fluorinated monoclinic HfO2(-111) surface at a F coverage of 18.3 nm⁻², reaction Hf(HCOO)* + 3 F* → Hf vacancy + HfF3(HCOO)(g) at a top Hf atom (originally bonded to already come out onto the surface, 6.3 Å from its site, and has 6 F), reconstructed surface, 1.31 nm² cell; HSE06-D3(BJ)//r2SCAN+rVV10 (remark: not checked against measurements; the surface has many rebuilt forms, and lower ones may exist; the surface is metastable, as it has a lower form); ΔE_des of the etch product 2.90 eV
grain boundary diffusion of Al along the Σ5 (310)[001] symmetric tilt grain boundary in fcc Cu; RPBE (remark: the same calculation in r2SCAN missed its lab check; may depend on the cell's width); Al interstitial/interstitialcy migration energy, [1-30] direction 0.67 eV
one Cu adatom on free-standing monolayer 1H-MoS2 with a 21.8° pentagon/heptagon tilt grain boundary (S-S bonded), at its landing site; r2SCAN+rVV10 (remark: this method missed its lab check); distance from the sheet's mid-plane 0.92 Å
NHNH adsorbed on Mo/N-terminated β-Mo2N(001); rev-vdW-DF2; ΔZPVE on adsorption 0.08 eV; adsorbate net charge from Bader charge analysis -0.90 e; adsorption-induced work function change at a coverage of one adsorbate per 1.08 nm² -0.41 eV; highest harmonic vibrational frequency of the adsorbate 3338 1/cm